Simulation summary

At the LAK on r2SCAN geometries level, an O atom (bonded to 1 Ga and 3 Zn; 2.60 Å from the defect) at an O vacancy holding one H (charge -1; as H on metal; the missing O was bonded to 2 Ga and 1 Zn; nearest metals Ga at 1.5 Å, Ga at 1.7 Å, Zn at 2.1 Å, Zn at 3.2 Å and Zn at 3.4 Å) in amorphous In-Ga-Zn-O (In:Ga:Zn = 1:1:2) (remark: such values missed their lab check; a learned potential made the glass; metals trap two of the electrons, and in HSE06 such forms are almost never as stable as charge +1) shows a quadrupole coupling C_Q of ¹⁷O of 2.80 MHz. At the DFT-r2SCAN level, an O atom (bonded to 1 In, 1 Ga and 1 Zn at 1.82 to 2.14 Å) (the higher in coupling of 2 such) in amorphous In-Ga-Zn oxide (In:Ga:Zn = 3:2:1) (defect-free, quenched sample 6) (remark: such values missed their lab check; a learned potential made the glass; the sign means little, as η is near 1) shows a quadrupole coupling C_Q of ¹⁷O of 4.60 MHz and a field-gradient asymmetry η of 0.93. At the HSE06 on r2SCAN geometries level, an O atom (bonded to 3 In; 2.89 Å from the defect) at an O vacancy (charge 0; the missing O was bonded to 3 In; nearest metals In at 1.3 Å, In at 1.7 Å, In at 3.4 Å, Zn at 3.5 Å and In at 3.5 Å) in In-Zn-O in the amorphous phase (In:Zn at. ratio 2:1) (remark: such values missed their lab check; a learned potential made the glass; the structure isn't a minimum in HSE06; it may ionize in a larger cell; includes a lasting rearrangement of the glass) shows a quadrupole coupling C_Q of ¹⁷O of 4.22 MHz. According to HSE06 on r2SCAN geometries, an O atom (neighbours Ga at 1.87 Å (which has 4 O), Ga at 2.12 Å (5 O), In at 2.16 Å (4 O), In at 2.38 Å (5 O); 2.46 Å from the defect) at interstitial H (charge -1; as H on metal; nearest metals In at 1.9 Å, In at 2.0 Å, Ga at 2.7 Å, In at 3.2 Å and In at 3.2 Å) in In-Ga-O in the amorphous phase (In:Ga at. ratio 3:1) (remark: such values missed their lab check; a learned potential made the glass; usually not the lowest form at this charge; includes a lasting rearrangement of the glass; the sign means little, as η is near 1) has a quadrupole coupling C_Q of ¹⁷O of 2.71 MHz and a field-gradient asymmetry η of 0.89. According to LAK on r2SCAN geometries, an O atom (bonded to 2 In and 1 Ga; 3.67 Å from the defect) at interstitial H (charge -1; as a hydroxyl; nearest metals Ga at 2.6 Å, In at 2.7 Å, In at 2.9 Å, In at 2.9 Å and Ga at 2.9 Å) in In-Ga-O in the amorphous phase (In:Ga at. ratio 1:1) (remark: such values missed their lab check; a learned potential made the glass; metals trap two of the electrons, and in HSE06 such forms are almost never as stable as charge +1) has a quadrupole coupling C_Q of ¹⁷O of 4.95 MHz. According to HSE06 on r2SCAN geometries, an O atom (bonded to 2 In and 2 Zn; 2.89 Å from the defect) at an O vacancy holding two H (charge +2; as one H on metal and a hydroxyl; the missing O was bonded to 2 In and 2 Zn; nearest metals Zn at 1.8 Å, In at 2.4 Å, In at 2.4 Å, Zn at 2.8 Å and Zn at 3.6 Å) in amorphous In-Zn oxide (In:Zn = 1:5) (remark: such values missed their lab check; a learned potential made the glass) has a quadrupole coupling C_Q of ¹⁷O of 2.46 MHz. According to HSE06 on r2SCAN geometries, an O atom (bonded to 2 In and 2 Zn; 2.73 Å from the defect) at an O vacancy (charge +2; the missing O was bonded to 4 In; nearest metals In at 2.3 Å, In at 2.7 Å, In at 2.7 Å, In at 2.9 Å and In at 3.5 Å) in amorphous In-Zn oxide (In:Zn = 5:1) (remark: such values missed their lab check; a learned potential made the glass; includes a lasting rearrangement of the glass) has a quadrupole coupling C_Q of ¹⁷O of -1.24 MHz. According to HSE06 on r2SCAN geometries, an O atom (bonded to 4 In; 3.36 Å from the defect) (the lower in coupling of 2 such) at an O vacancy with one H 2.1 Å away (charge -1; as H on metal; the missing O was bonded to 3 In; the metals nearest to the vacant site are In at 1.6 Å, In at 1.8 Å, In at 2.1 Å, In at 3.6 Å and In at 3.8 Å) in amorphous In2O3 (remark: such values missed their lab check; a learned potential made the glass; it may ionize in a larger cell; metals trap two of the electrons, and in HSE06 such forms are almost never as stable as charge +1) has a quadrupole coupling C_Q of ¹⁷O of -2.07 MHz. According to LAK on r2SCAN geometries, an O atom (bonded to 3 In and 1 Zn; 3.40 Å from the defect) at an O vacancy (charge +2; the missing O was bonded to 2 In and 1 Ga; nearest metals Ga at 2.1 Å, In at 2.2 Å, In at 2.3 Å, In at 3.2 Å and Zn at 3.3 Å) in amorphous In-Ga-Zn oxide (In:Ga:Zn = 3:1:1) (remark: such values missed their lab check; a learned potential made the glass; includes a lasting rearrangement of the glass) has a quadrupole coupling C_Q of ¹⁷O of -3.05 MHz. According to DFT-r2SCAN, an O atom (bonded to 3 Ga; 3.42 Å from the defect) at an O vacancy holding one H (charge -1; as H on metal; the missing O was bonded to 3 Ga; nearest metals Ga at 1.8 Å, Ga at 1.8 Å, Ga at 1.9 Å, Zn at 3.6 Å and Ga at 3.6 Å) in Ga-Zn-O in the amorphous phase (Ga:Zn at. ratio 5:1) (remark: such values missed their lab check; a learned potential made the glass; metals trap two of the electrons) has a quadrupole coupling C_Q of ¹⁷O of 5.81 MHz and a field-gradient asymmetry η of 0.20. According to DFT-r2SCAN, an O atom (bonded to 3 Ga; 1.93 Å from the defect) at an O vacancy holding two H (charge +2; as one H on metal and a hydroxyl; the missing O was bonded to 2 Ga and 1 Zn; nearest metals Ga at 1.8 Å, Ga at 1.9 Å, Zn at 2.6 Å, Ga at 2.9 Å and Ga at 3.7 Å) in amorphous In-Ga-Zn-O (In:Ga:Zn = 1:4:1) (remark: such values missed their lab check; a learned potential made the glass) has a quadrupole coupling C_Q of ¹⁷O of 5.03 MHz and a field-gradient asymmetry η of 0.64. At the DFT-r2SCAN level, an O atom (bonded to 3 In and 1 Ga; 3.93 Å from the defect) at an O vacancy with one H 2.6 Å away (charge -1; as H on metal; the missing O was bonded to 3 In; the metals nearest to the vacant site are In at 1.9 Å, In at 2.2 Å, In at 2.3 Å, In at 2.9 Å and Zn at 3.2 Å) in amorphous In-Ga-Zn oxide (In:Ga:Zn = 10:1:1) (remark: such values missed their lab check; a learned potential made the glass; it may ionize in a larger cell; metals trap two of the electrons, and in HSE06 such forms are almost never as stable as charge +1) shows a quadrupole coupling C_Q of ¹⁷O of 1.61 MHz and a field-gradient asymmetry η of 0.77. According to HSE06 on r2SCAN geometries, an O atom (bonded to 3 Zn; 3.15 Å from the defect) at interstitial H (charge -1; as H on metal; nearest metals Zn at 1.8 Å, In at 2.0 Å, In at 2.1 Å, Zn at 2.9 Å and Zn at 2.9 Å) in In-Zn-O in the amorphous phase (In:Zn at. ratio 1:2) (remark: such values missed their lab check; a learned potential made the glass; usually not the lowest form at this charge; includes a lasting rearrangement of the glass) has a quadrupole coupling C_Q of ¹⁷O of 4.05 MHz. According to DFT-r2SCAN, an O atom (bonded to 1 In, 1 Ga and 2 Zn; 2.98 Å from the defect) at an O vacancy (charge +2; the missing O was bonded to 3 In and 1 Zn; nearest metals In at 2.2 Å, Zn at 2.4 Å, In at 2.4 Å, In at 2.5 Å and Zn at 2.8 Å) in amorphous In-Ga-Zn oxide (In:Ga:Zn = 2:1:3) (remark: such values missed their lab check; a learned potential made the glass) has a quadrupole coupling C_Q of ¹⁷O of -2.40 MHz and a field-gradient asymmetry η of 0.35. According to DFT-r2SCAN, an O atom (bonded to 1 In, 1 Ga and 1 Zn; to 1 In, 1 Ga and 2 Zn without the defect; 2.56 Å from the defect) at an O vacancy with one H 2.5 Å away (charge -1; as H on metal; the missing O was bonded to 2 In, 1 Ga and 1 Zn; the metals nearest to the vacant site are In at 1.8 Å, In at 1.9 Å, Ga at 2.3 Å, Zn at 2.5 Å and Zn at 3.7 Å) in amorphous In-Ga-Zn-O (In:Ga:Zn = 1:3:2) (remark: such values missed their lab check; a learned potential made the glass; metals trap two of the electrons, and in HSE06 such forms are almost never as stable as charge +1) has a quadrupole coupling C_Q of ¹⁷O of 3.69 MHz and a field-gradient asymmetry η of 0.53. At the DFT-r2SCAN level, an O atom (bonded to 1 In, 1 Ga and 1 Zn at 1.80 to 2.10 Å) in amorphous In-Ga-Zn oxide (In:Ga:Zn = 2:1:2) (defect-free, quenched sample 6) (remark: such values missed their lab check; a learned potential made the glass) shows a quadrupole coupling C_Q of ¹⁷O of 4.67 MHz and a field-gradient asymmetry η of 0.57. According to HSE06 on r2SCAN geometries, an O atom (of a hydroxyl; neighbours In at 2.09 Å (which has 6 O), In at 2.32 Å (6 O), In at 2.39 Å (7 O); H at 0.986 Å; 0.99 Å from the defect) at interstitial H (charge -1; as a hydroxyl; nearest metals In at 2.1 Å, In at 2.4 Å, In at 2.4 Å, In at 2.7 Å and In at 2.8 Å) in In-Ga-O in the amorphous phase (In:Ga at. ratio 2:1) (remark: such values missed their lab check; a learned potential made the glass; the structure isn't a minimum in HSE06; it may ionize in a larger cell; metals trap two of the electrons, and in HSE06 such forms are almost never as stable as charge +1) has a quadrupole coupling C_Q of ¹⁷O of -5.98 MHz and a field-gradient asymmetry η of 0.58. At the LAK on r2SCAN geometries level, an O atom (bonded to 1 In and 2 Ga; 2.82 Å from the defect) at interstitial H (charge -1; as H on metal; nearest metals Ga at 1.6 Å, Ga at 2.3 Å, Ga at 2.4 Å, Ga at 2.9 Å and In at 3.2 Å) in In-Ga-O in the amorphous phase (In:Ga at. ratio 1:5) (remark: such values missed their lab check; a learned potential made the glass; usually not the lowest form at this charge) shows a quadrupole coupling C_Q of ¹⁷O of 5.69 MHz. According to DFT-r2SCAN, an O atom (bonded to 1 In and 2 Ga; 3.71 Å from the defect) at an O vacancy holding one H (charge -1; as H on metal; the missing O was bonded to 1 In and 3 Ga; nearest metals Ga at 1.7 Å, Ga at 1.9 Å, Ga at 2.2 Å, In at 2.5 Å and Ga at 3.4 Å) in In-Ga-O in the amorphous phase (In:Ga at. ratio 1:2) (remark: such values missed their lab check; a learned potential made the glass; it may ionize in a larger cell; metals trap two of the electrons, and in HSE06 such forms are almost never as stable as charge +1) has a quadrupole coupling C_Q of ¹⁷O of 5.39 MHz and a field-gradient asymmetry η of 0.61. At the LAK on r2SCAN geometries level, an O atom (bonded to 2 In and 2 Zn; 3.04 Å from the defect) at an O vacancy holding one H (charge -1; as H on metal; the missing O was bonded to 3 In and 1 Zn; nearest metals In at 1.7 Å, Zn at 1.7 Å, In at 2.1 Å, In at 2.5 Å and Ga at 3.6 Å) in amorphous InGaZnO4 (remark: such values missed their lab check; a learned potential made the glass; it may ionize in a larger cell; metals trap two of the electrons, and in HSE06 such forms are almost never as stable as charge +1) shows a quadrupole coupling C_Q of ¹⁷O of 2.94 MHz. According to HSE06 on r2SCAN geometries, an O atom (bonded to 1 In and 3 Zn; 2.97 Å from the defect) at an O vacancy holding one H (charge +1; as H on metal; the missing O was bonded to 2 In and 2 Zn; nearest metals In at 1.8 Å, In at 2.1 Å, Zn at 2.4 Å, Zn at 2.7 Å and Zn at 2.9 Å) in amorphous In-Ga-Zn-O (In:Ga:Zn = 5:1:6) (remark: such values missed their lab check; a learned potential made the glass; includes a lasting rearrangement of the glass; the sign means little, as η is near 1) has a quadrupole coupling C_Q of ¹⁷O of -1.92 MHz. At the DFT-r2SCAN level, an O atom (bonded to 1 In, 1 Ga and 1 Zn at 1.87 to 2.14 Å) in amorphous In-Ga-Zn oxide (In:Ga:Zn = 2:3:1) (defect-free, quenched sample 7) (remark: such values missed their lab check; a learned potential made the glass) shows a quadrupole coupling C_Q of ¹⁷O of -4.42 MHz and a field-gradient asymmetry η of 0.73. At the HSE06 on r2SCAN geometries level, an O atom (bonded to 2 Ga and 1 Zn; 3.64 Å from the defect) at interstitial H (charge +1; as a hydroxyl; nearest metals Ga at 2.5 Å, Zn at 2.6 Å, Ga at 3.2 Å, Zn at 3.3 Å and Ga at 3.3 Å) in Ga-Zn-O in the amorphous phase (Ga:Zn at. ratio 2:1) (remark: such values missed their lab check; a learned potential made the glass; includes a lasting rearrangement of the glass) shows a quadrupole coupling C_Q of ¹⁷O of 4.45 MHz. At the DFT-r2SCAN level, an O atom (bonded to 2 In and 1 Ga; 2.40 Å from the defect) at an O vacancy with one H 3.9 Å away (charge -1; as H on metal; the missing O was bonded to 1 In, 2 Ga and 1 Zn; the metals nearest to the vacant site are Ga at 1.8 Å, In at 2.0 Å, In at 2.2 Å, Zn at 2.5 Å and In at 3.2 Å) in amorphous In-Ga-Zn-O (In:Ga:Zn = 1:2:1) (remark: such values missed their lab check; a learned potential made the glass; the structure isn't a minimum in HSE06; metals trap two of the electrons, and in HSE06 such forms are almost never as stable as charge +1) shows a quadrupole coupling C_Q of ¹⁷O of 3.70 MHz and a field-gradient asymmetry η of 0.28. According to LAK on r2SCAN geometries, an O atom (bonded to 1 Ga and 2 Zn; 3.44 Å from the defect) at an O vacancy with one H 3.9 Å away (charge -1; as H on metal; the missing O was bonded to 3 Ga; the metals nearest to the vacant site are Ga at 1.3 Å, Ga at 1.5 Å, Zn at 1.8 Å, Zn at 3.2 Å and Zn at 3.3 Å) in Ga-Zn-O in the amorphous phase (Ga:Zn at. ratio 1:1) (remark: such values missed their lab check; a learned potential made the glass; metals trap two of the electrons) has a quadrupole coupling C_Q of ¹⁷O of 4.78 MHz. At the LAK on r2SCAN geometries level, an O atom (bonded to 1 Ga and 3 Zn; 3.40 Å from the defect) at an O vacancy (charge +2; the missing O was bonded to 1 Ga and 3 Zn; nearest metals Zn at 2.1 Å, Ga at 2.3 Å, Zn at 2.5 Å, Zn at 2.7 Å and Zn at 2.9 Å) in amorphous Ga-Zn oxide (Ga:Zn = 1:2) (remark: such values missed their lab check; a learned potential made the glass; includes a lasting rearrangement of the glass) shows a quadrupole coupling C_Q of ¹⁷O of -2.10 MHz. According to DFT-r2SCAN, an O atom (bonded to 1 Ga and 2 Zn at 1.82 to 1.97 Å) in amorphous In-Ga-Zn oxide (In:Ga:Zn = 1:3:6) (defect-free, quenched sample 8) (remark: such values missed their lab check; a learned potential made the glass) has a quadrupole coupling C_Q of ¹⁷O of 5.14 MHz and a field-gradient asymmetry η of 0.36. At the DFT-r2SCAN level, an O atom (of a hydroxyl; neighbours Zn at 1.97 Å (which has 4 O), Zn at 1.98 Å (4 O), Zn at 2.46 Å (5 O); H at 0.971 Å; 0.97 Å from the defect) at interstitial H (charge +1; as a hydroxyl; nearest metals Zn at 2.3 Å, Zn at 2.3 Å, Zn at 2.5 Å, Zn at 2.6 Å and Zn at 2.6 Å) in Ga-Zn-O in the amorphous phase (Ga:Zn at. ratio 1:5) (remark: such values missed their lab check; a learned potential made the glass) shows a quadrupole coupling C_Q of ¹⁷O of -5.90 MHz and a field-gradient asymmetry η of 0.82. According to DFT-r2SCAN, an O atom (bonded to 1 In and 2 Zn at 1.84 to 2.13 Å) in amorphous In-Ga-Zn-O (In:Ga:Zn = 1:1:4) (defect-free, quenched sample 5) (remark: such values missed their lab check; a learned potential made the glass) has a quadrupole coupling C_Q of ¹⁷O of 5.37 MHz and a field-gradient asymmetry η of 0.60. At the DFT-r2SCAN level, an O atom (bonded to 3 Ga; 3.57 Å from the defect) at interstitial H (charge -1; as a hydroxyl; nearest metals Ga at 2.4 Å, Ga at 2.5 Å, Ga at 2.8 Å, Ga at 3.0 Å and Ga at 3.0 Å) in amorphous Ga2O3 (remark: such values missed their lab check; a learned potential made the glass; metals trap two of the electrons; includes a lasting rearrangement of the glass; the sign means little, as η is near 1) shows a quadrupole coupling C_Q of ¹⁷O of 4.65 MHz and a field-gradient asymmetry η of 0.98.